a-SiO<sub>2</sub> with OH coverage of 4.1 nm⁻², N atom (in C2H7NSi; bonded to 2 C and Si) of the adsorbed product of the step O-H* + O-SiH(NMe2)2* → (O)2SiH(NMe2)* + HNMe2 (earlier: SiH(NMe2)3 binds at O-H and loses NMe2 as HNMe2), coverage 0.69 per nm² by HSE06 ΔSCF on r²SCAN+rVV10 geometries (remark: not checked against measurements; one small patch, and a learned potential made the glass; the surface is metastable, as it has a lower form; the product may have lower forms) => E<sub>B</sub>(N 1s) − E<sub>B</sub>(N 1s, N bonded to 2 C and Si in gas-phase SiH(NMe2)3) 0.61 eV